Q: What does DFT (PBEsol) give for tetragonal PbTiO3 [P4mm, #99] (-1% biaxial strain in the (001) plane)?
A: The perpendicular strain ε_⊥ along the (001) normal is 3.520 %.

Q: What does DFT (PBEsol) give for tetragonal CoPt2NiAl4 [I4mm, #107] (-1% biaxial strain in the (001) plane)?
A: The perpendicular strain ε_⊥ along the (001) normal is 1.546 %.